Calculated properties

## hexagonal RbCdP in P6_3/mmc
PET-OMAD-S (machine-learned potential) results
shear modulus (Hill average): 20.17 GPa
Young's modulus (Hill average): 49.61 GPa
elastic constant C11: 87.12 GPa
elastic constant C12: 31.75 GPa
elastic constant C13: 8.75 GPa
elastic constant C33: 36.81 GPa